crystal	symmetry	case	functional	remark	result
Ag1 Ba4 Sn1	C2/c	-	DFT-r2SCAN	-	spin polarisation of the current 3 %
Co2 Hf5 Ir1	I4/mcm	-	DFT-r2SCAN	-	modulus of the iridium nuclear quadrupole coupling e²Qq/h 40.8 MHz; highest NQR transition frequency for Ir 20.4 MHz
P63/mmc GaS(0001) on P63mc InN(0001)A	-	-	r2SCAN+rVV10	-	interface dipole Δ -0.28 eV
α-PbO2-type tin dioxide	-	holes	HSE06+SOC	-	maximum power factor per unit relaxation time (PF/τ) at 300 K 36 ×10¹⁰ W/(m K² s); maximum power factor per unit relaxation time (PF/τ) at 600 K 48 ×10¹⁰ W/(m K² s); maximum power factor per unit relaxation time (PF/τ) at 900 K 49 ×10¹⁰ W/(m K² s)
Ag3AuI8	C2/m	-	r2SCAN+rVV10	-	Au-site V$_{zz}$ 3.61 ×10²¹ V/m²; quadrupole asymmetry parameter for gold 0.11; modulus of the gold nuclear quadrupole coupling e²Qq/h 47.7 MHz; highest NQR transition frequency for Au 23.9 MHz
corundum-type gallium oxide	-	Al-on-Ga substitution	r2SCAN with HSE06 band edges	-	no. of unpaired electrons for defect charge +2 0.00
HfFe4Ga	F-43m	-	DFT-r2SCAN	-	Ranganathan–Ostoja-Starzewski anisotropy index 0.85
Cl4 Cs2 F2 Os1	I4/mmm	-	r2SCAN+rVV10	-	Os-site V$_{zz}$ 26.6 ×10²¹ V/m²; quadrupole asymmetry parameter for osmium 0.00
gamma-gallium selenide	-	-	r2SCAN+SOC	-	undoped electrical conductivity over relaxation time along the a axis at 600 K 3.8e-06 ×10¹⁸ per Ω m s; σ$_{cc}$/τ at zero doping and T = 600 K 8.2e-06 ×10¹⁸ per Ω m s; σ$_{cc}$/τ at zero doping and T = 900 K 0.0017 ×10¹⁸ per Ω m s
Al1 Fe1 Ir1 V1	F$\bar{4}$3m	-	r2SCAN+SOC	-	MCA energy -1.0 meV per magnetic atom
orthorhombic SnS(100)/cubic ZnTe(110) heterojunction	-	-	r2SCAN+rVV10 with HSE06 band edges	this method missed its lab check	E$_{c}$(film) - E$_{c}$(substrate) -0.32 eV
CaMn2Si2C	P4/mmm	-	DFT-r2SCAN	-	stiffness matrix element C$_{66}$ 47.2 GPa
NiRh4Ir4	I4/mmm	-	DFT-r2SCAN	-	Ir-site V$_{zz}$ -5.15 ×10²¹ V/m²; quadrupole asymmetry parameter for iridium 0.70; modulus of the iridium nuclear quadrupole coupling e²Qq/h 102 MHz; highest NQR transition frequency for Ir 54.8 MHz
Au1 Hg1 S2 Tl1	P2/c	-	r2SCAN+rVV10	-	quadrupole asymmetry parameter for thallium 0.94; Hg-site V$_{zz}$ -17.2 ×10²¹ V/m²; quadrupole asymmetry parameter for mercury 0.96; modulus of the mercury nuclear quadrupole coupling e²Qq/h 161 MHz; highest NQR transition frequency for Hg 92.1 MHz
Ga3 Ir4 La2 Ni1	P$\bar{4}$m2	-	r2SCAN+SOC	-	Ni orbital magnetic moment (spin quantization axis along c) 0.047 μB; μ$_{orb}$ of Ni (spins ∥ a) 0.062 μB
Al1 Ga1 N2	P3m1	Mg-on-Ga substitution, defect formation energy minimized over growth conditions	r2SCAN with HSE06 band edges	further charges may be stable	defect formation energy at mid-gap 0.78 eV